DFT results

Calculations on O on C's site in C in Fd-3m (neutral, 2 unpaired electrons, 1e20 defects/cm³) with PBEsol (partly with r2SCAN force constants) + T-matrix and Boltzmann transport (remark: the same calculation in r2SCAN missed its lab check; leaves out scattering by the defect's spin or reorientation; from a small supercell, whose images affect the defect strongly) yield an average phonon-defect relaxation rate 1/τ at 4 THz, mass mismatch only of 0.0051 ns⁻¹, an average phonon-defect relaxation rate 1/τ at 6 THz, mass mismatch only of 0.028 ns⁻¹, an average phonon-defect relaxation rate 1/τ at 8 THz, mass mismatch only of 0.097 ns⁻¹, an average phonon-defect relaxation rate 1/τ at 12 THz, mass mismatch only of 0.71 ns⁻¹, an average phonon-defect relaxation rate 1/τ at 16 THz, mass mismatch only of 4.5 ns⁻¹ and an average phonon-defect relaxation rate 1/τ at 24 THz, mass mismatch only of 9.6 ns⁻¹. Calculations on Au on Al's site in α-Al2O3 in R-3c (charge +2, no free-carrier scattering, 1e20 defects/cm³) with HSE06 (partly with r2SCAN force constants) + T-matrix and Boltzmann transport (remark: the same calculation in r2SCAN missed its lab check on dopants that give free carriers) yield an average phonon-defect relaxation rate 1/τ at 2 THz, mass mismatch only of 5.5 ns⁻¹, an average phonon-defect relaxation rate 1/τ at 3 THz, mass mismatch only of 110 ns⁻¹, an average phonon-defect relaxation rate 1/τ at 4 THz, mass mismatch only of 530 ns⁻¹, an average phonon-defect relaxation rate 1/τ at 6 THz, mass mismatch only of 78 ns⁻¹, an average phonon-defect relaxation rate 1/τ at 8 THz, mass mismatch only of 68 ns⁻¹ and an average phonon-defect relaxation rate 1/τ at 12 THz, mass mismatch only of 42 ns⁻¹. With r2SCAN + T-matrix and Boltzmann transport, we obtain for a Cr-for-Si substitution (CrSi) in 4H-silicon carbide (4H phase, Si h-site, charge q = 0, 2 unpaired spins, defect density 1e20 cm⁻³) (remark: this method missed its lab check; leaves out scattering by the defect's spin or reorientation) an average phonon-defect relaxation rate 1/τ at 2 THz, mass mismatch only of 0.056 ns⁻¹, an average phonon-defect relaxation rate 1/τ at 3 THz, mass mismatch only of 0.32 ns⁻¹, an average phonon-defect relaxation rate 1/τ at 4 THz, mass mismatch only of 1.3 ns⁻¹, an average phonon-defect relaxation rate 1/τ at 6 THz, mass mismatch only of 14 ns⁻¹, an average phonon-defect relaxation rate 1/τ at 8 THz, mass mismatch only of 82 ns⁻¹ and an average phonon-defect relaxation rate 1/τ at 12 THz, mass mismatch only of 42 ns⁻¹. Calculations on a S-for-N substitution (SN) in wurtzite aluminum nitride ([defect] = 1×10²⁰ cm⁻³, q = +1, ignoring scattering from mobile carriers) with HSE06 (partly with r2SCAN force constants) + T-matrix and Boltzmann transport (remark: the same calculation in r2SCAN missed its lab check on dopants that give free carriers) yield an average phonon-defect relaxation rate 1/τ at 2 THz, mass mismatch only of 0.053 ns⁻¹, an average phonon-defect relaxation rate 1/τ at 3 THz, mass mismatch only of 0.29 ns⁻¹, an average phonon-defect relaxation rate 1/τ at 4 THz, mass mismatch only of 1.0 ns⁻¹, an average phonon-defect relaxation rate 1/τ at 6 THz, mass mismatch only of 8.4 ns⁻¹, an average phonon-defect relaxation rate 1/τ at 8 THz, mass mismatch only of 22 ns⁻¹ and an average phonon-defect relaxation rate 1/τ at 12 THz, mass mismatch only of 14 ns⁻¹. Calculations on a Hf-for-In substitution (HfIn) in indium gallium zinc oxide in R3m (ordered structure, +1 charge state, defect concentration 1×10²⁰ cm⁻³, electron-phonon scattering neglected) with r2SCAN + T-matrix and Boltzmann transport (remark: this method missed its lab check on dopants that give free carriers; the real, disordered material conducts heat much less well) yield an average phonon-defect relaxation rate 1/τ at 0.5 THz, mass mismatch only of 0.0049 ns⁻¹, an average phonon-defect relaxation rate 1/τ at 1 THz, mass mismatch only of 0.083 ns⁻¹, an average phonon-defect relaxation rate 1/τ at 1.5 THz, mass mismatch only of 0.57 ns⁻¹, an average phonon-defect relaxation rate 1/τ at 2 THz, mass mismatch only of 4.2 ns⁻¹, an average phonon-defect relaxation rate 1/τ at 3 THz, mass mismatch only of 13 ns⁻¹ and an average phonon-defect relaxation rate 1/τ at 4 THz, mass mismatch only of 25 ns⁻¹. Calculations on an As-for-Si substitution (AsSi) in β-silicon nitride ([defect] = 1×10²⁰ cm⁻³, q = +1, ignoring scattering from mobile carriers) with r2SCAN + T-matrix and Boltzmann transport (remark: this method missed its lab check on dopants that give free carriers; this method makes the pure crystal's conductivity far too high) yield an average phonon-defect relaxation rate 1/τ at 2 THz, mass mismatch only of 0.41 ns⁻¹, an average phonon-defect relaxation rate 1/τ at 3 THz, mass mismatch only of 3.3 ns⁻¹, an average phonon-defect relaxation rate 1/τ at 4 THz, mass mismatch only of 10 ns⁻¹, an average phonon-defect relaxation rate 1/τ at 6 THz, mass mismatch only of 95 ns⁻¹, an average phonon-defect relaxation rate 1/τ at 8 THz, mass mismatch only of 79 ns⁻¹ and an average phonon-defect relaxation rate 1/τ at 12 THz, mass mismatch only of 52 ns⁻¹. With HSE06 (partly with r2SCAN force constants) + T-matrix and Boltzmann transport, we obtain for a C-for-O substitution (CO) in α-gallia in R-3c (1×10²⁰ cm⁻³ defects in the +4 charge state, C displaced on relaxation into an interstitial–vacancy-like pair, without phonon–carrier scattering) (remark: the same calculation in r2SCAN missed its lab check on dopants that give free carriers) an average phonon-defect relaxation rate 1/τ at 1.5 THz, mass mismatch only of 0.00070 ns⁻¹, an average phonon-defect relaxation rate 1/τ at 2 THz, mass mismatch only of 0.0021 ns⁻¹, an average phonon-defect relaxation rate 1/τ at 3 THz, mass mismatch only of 0.0091 ns⁻¹, an average phonon-defect relaxation rate 1/τ at 4 THz, mass mismatch only of 0.020 ns⁻¹, an average phonon-defect relaxation rate 1/τ at 6 THz, mass mismatch only of 0.016 ns⁻¹ and an average phonon-defect relaxation rate 1/τ at 8 THz, mass mismatch only of 0.37 ns⁻¹. Calculations on Ta at a substitutional site (TaSi) in diamond cubic silicon (neutral charge state, 1 unpaired electron, defect concentration 1 × 10²⁰ cm⁻³) with r2SCAN + T-matrix and Boltzmann transport (remark: this method missed its lab check; leaves out scattering by the defect's spin or reorientation; rough, as its electronic state depends on the k-points; sensitive to a small gap between the defect's levels) yield an average phonon-defect relaxation rate 1/τ at 1 THz, mass mismatch only of 1.0 ns⁻¹, an average phonon-defect relaxation rate 1/τ at 1.5 THz, mass mismatch only of 9.0 ns⁻¹, an average phonon-defect relaxation rate 1/τ at 2 THz, mass mismatch only of 88 ns⁻¹, an average phonon-defect relaxation rate 1/τ at 3 THz, mass mismatch only of 190 ns⁻¹, an average phonon-defect relaxation rate 1/τ at 4 THz, mass mismatch only of 78 ns⁻¹ and an average phonon-defect relaxation rate 1/τ at 6 THz, mass mismatch only of 72 ns⁻¹. Calculations on a P-for-Zn substitution (PZn) in wurtzite zinc(II) oxide in P6_3mc ([defect] = 1×10²⁰ cm⁻³, q = +3, ignoring scattering from mobile carriers) with HSE06 (partly with r2SCAN force constants) + T-matrix and Boltzmann transport (remark: the same calculation in r2SCAN missed its lab check on dopants that give free carriers; the longest shear waves are probably too slow) yield an average phonon-defect relaxation rate 1/τ at 0.5 THz, mass mismatch only of 0.0030 ns⁻¹ and an average phonon-defect relaxation rate 1/τ at 1 THz, mass mismatch only of 0.043 ns⁻¹. Calculations on Er on the In site in cubic In2O3 (C2-symmetric In site, neutral, 1e20 defects/cm³) with PBEsol (partly with r2SCAN force constants) + T-matrix and Boltzmann transport (remark: the same calculation in r2SCAN missed its lab check) yield an average phonon-defect relaxation rate 1/τ at 0.5 THz, mass mismatch only of 0.0036 ns⁻¹, an average phonon-defect relaxation rate 1/τ at 1 THz, mass mismatch only of 0.063 ns⁻¹, an average phonon-defect relaxation rate 1/τ at 1.5 THz, mass mismatch only of 0.39 ns⁻¹, an average phonon-defect relaxation rate 1/τ at 2 THz, mass mismatch only of 1.7 ns⁻¹, an average phonon-defect relaxation rate 1/τ at 3 THz, mass mismatch only of 13 ns⁻¹ and an average phonon-defect relaxation rate 1/τ at 4 THz, mass mismatch only of 17 ns⁻¹. Calculations on an As-for-B substitution (AsB) in c-boron nitride ([defect] = 1×10²⁰ cm⁻³, q = +2, ignoring scattering from mobile carriers) with PBEsol (partly with r2SCAN force constants) + T-matrix and Boltzmann transport (remark: the same calculation in r2SCAN missed its lab check on dopants that give free carriers; from a small supercell, whose images affect the defect strongly) yield an average phonon-defect relaxation rate 1/τ at 3 THz, mass mismatch only of 0.79 ns⁻¹, an average phonon-defect relaxation rate 1/τ at 4 THz, mass mismatch only of 3.3 ns⁻¹, an average phonon-defect relaxation rate 1/τ at 6 THz, mass mismatch only of 45 ns⁻¹, an average phonon-defect relaxation rate 1/τ at 8 THz, mass mismatch only of 500 ns⁻¹, an average phonon-defect relaxation rate 1/τ at 12 THz, mass mismatch only of 94 ns⁻¹ and an average phonon-defect relaxation rate 1/τ at 16 THz, mass mismatch only of 66 ns⁻¹.